Computed values

tetragonal PdPbBa2O4 [I4/mmm, no. 139]
functional: HSE06
remark: doubtful: it includes the strain energy of another functional's geometry
energy of mixing from Ba3PdO4 and Pb3PdO4 in the I4/mmm structure: -79.71 meV/atom